DFT results

r2SCAN + dilute-defect thermodynamics run on NiAl3 (space group Pnma, #62), 0.2 at.% excess Ni (remark: this method missed its lab check on diffusion in compounds; a lower path may exist) finished: total effective activation energy Q_b for diffusion parallel to the b axis by the Al antisite/vacancy defect pair at 300 °C, sum of formation and migration terms = 6.95 eV, total effective activation energy Q_b for diffusion parallel to the b axis by the Ni antisite/vacancy defect pair at 300 °C, sum of formation and migration terms = 2.17 eV
r2SCAN + dilute-defect thermodynamics run on AlRe2 (space group I4/mmm, #139), 0.2 at.% excess Re (remark: this method missed its lab check on diffusion in compounds; a lower path may exist) finished: total effective activation energy Q_c for diffusion parallel to the c axis by the Al antisite/vacancy defect pair at 300 °C, sum of formation and migration terms = 9.34 eV, effective activation energy for divacancy-mediated diffusion along the c axis at 300 °C (formation + migration) = 9.54 eV, effective activation energy of Al interstitial diffusion along the c axis at 300 °C (formation + migration) = 9.72 eV, effective activation energy of Re interstitial diffusion along the c axis at 300 °C (formation + migration) = 8.66 eV
r2SCAN + dilute-defect thermodynamics run on Pd2Al3 (space group P-3m1), 0.2 at.% excess Al (remark: this method missed its lab check on diffusion in compounds; a lower path may exist) finished: Q_eff ⊥ c (300 °C, Al antisite-vacancy pair, formation + migration) = 2.50 eV, Q_eff ⊥ c (300 °C, Pd antisite-vacancy pair, formation + migration) = 6.22 eV, in-plane (⟂ c) effective diffusion activation energy at 300 °C, divacancy mechanism, including formation and migration terms = 3.98 eV